{"compound": "Hf₈Pd₄As₃P", "space_group": "Cm, no. 8", "method": "PET-OMat-S (machine-learned potential)", "shear modulus (Hill average) [GPa]": 48.16, "Young's modulus (Hill average) [GPa]": 129.5, "Poisson's ratio (Hill average)": 0.344, "longitudinal speed of sound in a polycrystal [km/s]": 4.145, "transverse speed of sound in a polycrystal [km/s]": 2.019, "elastic Debye temperature [K]": 255.2}
{"compound": "Ru₂Ir₉Co", "space_group": "P4/mmm, no. 123", "method": "PET-OMat-S (machine-learned potential)", "shear modulus (Hill average) [GPa]": 204.5, "Young's modulus (Hill average) [GPa]": 501.7, "elastic constant C11 [GPa]": 514.7, "elastic constant C12 [GPa]": 200.5, "elastic constant C13 [GPa]": 202.4, "elastic constant C33 [GPa]": 510.8}
{"compound": "dicesium pentasulfide (Cs₂S₅)", "space_group": "C2/m, no. 12", "method": "DFT (PBEsol)", "shear modulus (Hill average) [GPa]": 9.68, "Young's modulus (Hill average) [GPa]": 24.93, "Poisson's ratio (Hill average)": 0.288, "longitudinal speed of sound in a polycrystal [km/s]": 3.038, "transverse speed of sound in a polycrystal [km/s]": 1.659}
{"compound": "Sr₂CaSn₃O₉", "space_group": "Pm, no. 6", "method": "MACE-MPA-0 (machine-learned potential)", "shear modulus (Hill average) [GPa]": 75.26, "Young's modulus (Hill average) [GPa]": 191.3, "Poisson's ratio (Hill average)": 0.271, "longitudinal speed of sound in a polycrystal [km/s]": 6.374, "transverse speed of sound in a polycrystal [km/s]": 3.572, "elastic Debye temperature [K]": 498.0}
{"compound": "PtCoAl", "space_group": "C2/m, no. 12", "method": "EAM (force field)", "shear modulus (Hill average) [GPa]": 57.44, "Young's modulus (Hill average) [GPa]": 156.3, "Poisson's ratio (Hill average)": 0.361, "longitudinal speed of sound in a polycrystal [km/s]": 4.827, "transverse speed of sound in a polycrystal [km/s]": 2.253, "elastic Debye temperature [K]": 315.3}
{"compound": "HfZr₅O₆", "space_group": "P-62m, no. 189", "method": "HSE06 hybrid DFT", "shear modulus (Hill average) [GPa]": 136.7, "Young's modulus (Hill average) [GPa]": 339.1, "elastic constant C11 [GPa]": 384.5, "elastic constant C12 [GPa]": 110.4, "elastic constant C13 [GPa]": 142.3, "elastic constant C33 [GPa]": 400.4}
{"compound": "TiNb₅Ir₂", "space_group": "P-4m2, no. 115", "method": "SevenNet-l3i5 (machine-learned potential)", "shear modulus (Hill average) [GPa]": 37.97, "Young's modulus (Hill average) [GPa]": 107.6, "elastic constant C11 [GPa]": 276.3, "elastic constant C12 [GPa]": 185.7, "elastic constant C13 [GPa]": 193.3, "elastic constant C33 [GPa]": 257.2}
{"compound": "C14H26PdO6", "space_group": "P-1", "method": "rVV10", "shear modulus (Hill average) [GPa]": 4.01, "Young's modulus (Hill average) [GPa]": 10.84, "Poisson's ratio (Hill average)": 0.351}